Calculated properties

Task: estimate the PBEsol+D3 result for Ba4BiTe2Br in #139.
Answer: incompressibility 31 GPa

Q: What does DFT-PBEsol give for Y3PSe2 in #164?
A: The incompressibility is 87 GPa.

Task: estimate the DFT-PBEsol result for MgLa4Cu in #123.
Answer: incompressibility 30 GPa

Task: estimate the PET-OMat-S (machine-learned potential) result for ordered In0.8Al0.2P0.4As0.6 in #160.
Answer: incompressibility 54 GPa

Q: What does DFT-PBEsol give for Fe2NiPb in #216?
A: The incompressibility is 153 GPa.

Q: What does DFT-PBEsol give for LiYPtSi in #216?
A: The incompressibility is 116 GPa.

Q: What does DFT-PBEsol give for AlB3P2As2 in #35?
A: The incompressibility is 124 GPa.

Q: What does PET-OMat-S (machine-learned potential) give for Y2Ga2AlN5 in R-3m?
A: The incompressibility is 171 GPa.

Task: estimate the DFT (LDA) result for KBrCl2 in #166.
Answer: incompressibility 23 GPa

Task: estimate the DFT-PBEsol result for YCd2AsO6 in #146.
Answer: incompressibility 158 GPa

Task: estimate the SevenNet-0+D3(BJ) (machine-learned potential) result for PNO2F6 in #65.
Answer: incompressibility 26 GPa

Task: estimate the PET-OMat-S (machine-learned potential) result for PtNi3Ge2 in #99.
Answer: incompressibility 173 GPa

Task: estimate the hybrid DFT (HSE06) result for CaMg2Ag3 in #123.
Answer: incompressibility 51 GPa

Task: estimate the PET-MAD-S 1.6 (machine-learned potential) result for Ac4AsPH4Br2 in #12.
Answer: incompressibility 43 GPa

Q: What does PET-OMAD-S (machine-learned potential) give for Mo2RhNi in Pmmm?
A: The incompressibility is 251 GPa.

Q: What does PET-OMAD-S (machine-learned potential) give for HfV2TaC4 in Pmm2?
A: The incompressibility is 271 GPa.

Task: estimate the rVV10 result for Bi3AsO4F4 in P1.
Answer: incompressibility 31 GPa

Q: What does DFT-PBEsol give for LaPdInGa2 in I-4m2?
A: The incompressibility is 92 GPa.

Q: What does PET-MAD-S 1.6 (machine-learned potential) give for ZrAu5P in P4/mmm?
A: The incompressibility is 116 GPa.

Q: What does DFT-PBEsol give for BAl4Sb5 in #8?
A: The incompressibility is 60 GPa.

Task: estimate the DFT-PBEsol result for NiZnSi in #74.
Answer: incompressibility 139 GPa

Task: estimate the MACE-MPA-0 (machine-learned potential) result for Ba3GaO5 in #140.
Answer: incompressibility 62 GPa

Task: estimate the DFT-PBEsol result for AgCuCdGeS4 in #82.
Answer: incompressibility 73 GPa

Task: estimate the HSE06+D3(BJ) result for ordered Al0.5In0.25Ga0.25Te0.5Se0.25S0.25 in #8.
Answer: incompressibility 31 GPa